a learned potential gives rhombohedral Sc-Zr-Os compound ScZr4Os5 (R-3m, no. 166) (pair: Sc Zr) a minimum ΔE_swap for one atom pair (MLIP energies and geometries, no DFT relaxation) of 0.00 eV and a machine-learned potential energy difference, lowest competing ordering minus the given structure, in cells relaxed by that potential and not by DFT (smallest cells, or any size if clearly below that structure) of -1 meV per atom. a learned potential gives RhIr2Sn3 (Amm2) (pair: Ir Rh) a minimum ΔE_swap for one atom pair (MLIP energies and geometries, no DFT relaxation) of 0.00 eV and a machine-learned potential energy difference, lowest competing ordering minus the given structure, in cells relaxed by that potential and not by DFT (smallest cells, or any size if clearly below that structure) of -1 meV per atom. a learned potential predicts that SrTi2SnO6 (I4mm) (pair: Sn Sr) has a minimum ΔE_swap for one atom pair (MLIP energies and geometries, no DFT relaxation) of -0.07 eV and a machine-learned potential energy difference, lowest competing ordering minus the given structure, in cells relaxed by that potential and not by DFT (smallest cells, or any size if clearly below that structure) of -12 meV per atom. a learned potential predicts that rhombohedral Li3Nb3MoRu4Ge4 (R3m, no. 160) (pair: Mo Nb) has a minimum ΔE_swap for one atom pair (MLIP energies and geometries, no DFT relaxation) of -0.22 eV and a machine-learned potential energy difference, lowest competing ordering minus the given structure, in cells relaxed by that potential and not by DFT (smallest cells, or any size if clearly below that structure) of -5 meV per atom.